Simulation summary

With r2SCAN0, we obtain for Ca7HgO16 (P1) a density of 4.10 g/cm³ and an energy above competing phases of 99 meV/atom.
With r2SCAN+rVV10, we obtain for K3GdBr6 (C2) a volume of 38.6 Å³/atom.